Calculated properties

NaCl-type ZnS / TASK / calculated band gap 0.79 eV; vs experiment: ZnS (zincblende, F-43m): band gap = 3.7 eV (300 K)
Ca4ZnO5 (space group I4), shear strain of +1.8% between the [001] and [110] directions / vdW-DF3-opt1 / calculated smallest direct gap 3.195 eV
In2GaAsPSb (space group Cm) / PET-MAD-S 1.6 (machine-learned potential) / bulk modulus 55 GPa
In4N3As (space group P3m1), uniaxially strained by -1.2% along [0001] / SOGGA / energy relative to the unstrained cell 1.204 meV/atom / uniaxial stress, positive in tension -1.699 GPa